Formula	System	Method	Remark	Arrhenius activation energy for reaction from the adsorbed state (250 °C) [eV]	log10(k/s⁻¹) from the adsorbed state at 250 °C	log10 k_r (reverse reaction, k_r in s⁻¹) at 250 °C	log10 of the probability of reaction per gas-surface collision at 250 °C
amorphous SiO2 with 4.1×10¹⁴ OH/cm²	reaction O-H* + AlMe2(OiPr) → O-AlMe2* + iPrOH (AlMe2(OiPr) = isopropoxodimethylaluminium) at a full inhibitor layer of (dimethylamino)trimethylsilane (bound by SiMe3(NMe2) + H* → SiC3H9* + C2H7N; 2.8 per nm²), in-plane cell area 1.45 nm², pressure of the gas 10 Pa	transition-state theory on HSE06-D3(BJ)//r2SCAN+rVV10	not checked against measurements; one patch of a glass that a learned potential made; the slab has a lower form; with estimated vibrations	0.83	1.1	5.0	-10.8